Computed values

Formula; Space group; Case; Theory; Remark; γ_surf [J m⁻²]
Ba2NiB2O6 (100) surface; C2/m; film thickness 12.3 Å; AM05; doubtful: it includes the strain energy of another functional's geometry; 0.71
Sr2NF (001) surface; Fd-3m; film thickness 5.3 Å; r²SCAN+D4; -; 0.58
NbRhNi (100) surface; Amm2; film thickness 5.8 Å; LDA; doubtful: it includes the strain energy of another functional's geometry; 2.75
FeCoNi; P4/mmm; (110) surface, 3.5 Å film; MACE-MPA-0 (machine-learned potential); -; 2.19
HfNbWC3 (11-20) surface; P3m1; film thickness 6.3 Å; HSE06; doubtful: it includes the strain energy of another functional's geometry; 3.17
ZrTiN (100) surface; Pmmn; film thickness 9.5 Å; r²SCAN; -; 2.50
Ti4CSb2 (001) surface; I4/mmm; film thickness 7.0 Å; PBEsol; -; 0.81
RhTeS2 (11-20) surface; R-3m; film thickness 10.6 Å; BEEF-vdW; doubtful: it includes the strain energy of another functional's geometry; 0.71
inverse trirutile Cr2WO6; P42/mnm; (100) surface, 9.1 Å film; PBEsol; not the ground state; 1.28
AuAg3 (001) surface; Cmcm; film thickness 4.7 Å; TM; doubtful: it includes the strain energy of another functional's geometry; 1.18
NiBi3 (010) surface; Pnma; film thickness 10.2 Å; HSE06; doubtful: it includes the strain energy of another functional's geometry; 0.47
Pb5S3SeTe (100) surface; Imm2; film thickness 8.5 Å; LDA; doubtful: it includes the strain energy of another functional's geometry; 0.38
Co3Cu (110) surface; P4/mmm; film thickness 5.2 Å; MEAM (force field); -; 1.99
KNCO (11-20) surface; R3m; film thickness 8.3 Å; PET-OMAD-S (machine-learned potential); -; 0.17
TiRu3Al2 (10-10) surface; P-3m1; film thickness 11.1 Å; AM05; doubtful: it includes the strain energy of another functional's geometry; 2.97
Bi4S3Se3; Pmc21; (110) surface, 7.8 Å film; BEEF-vdW; doubtful: it includes the strain energy of another functional's geometry; 0.35
La3GeS2 (11-20) surface; P-3m1; film thickness 8.5 Å; HSE06; doubtful: it includes the strain energy of another functional's geometry; 1.06
Sc4STe5; C2/m; (010) surface, 7.8 Å film; MS-B86bl; doubtful: it includes the strain energy of another functional's geometry; 0.41
Y3RhNi (110) surface; P2_1/m; film thickness 13.7 Å; r²SCAN; -; 1.37
TiCo8 (110) surface; I4/mmm; film thickness 10.5 Å; PBEsol; -; 3.01
SrRh2Sn2 (100) surface; P4/nmm; film thickness 9.0 Å; optPBE-vdW; doubtful: it includes the strain energy of another functional's geometry; 0.98
V4W5; C2/m; (001) surface, 13.0 Å film; r²SCAN; -; 3.80
ScVO3 (0001) surface; R-3; film thickness 9.3 Å; AM05; doubtful: it includes the strain energy of another functional's geometry; 1.08
TiNbSi4 (001) surface; C2/m; film thickness 7.2 Å; r²SCAN; -; 1.65